DFT results

Al2HgCu2S5 (P1, no. 1), ordered, space group Cm, 37% unlike pairs
functional: HSE06
remark: doubtful: it includes the strain energy of another functional's geometry
energy relative to the Cm order with 68% unlike pairs: 113.4 meV/atom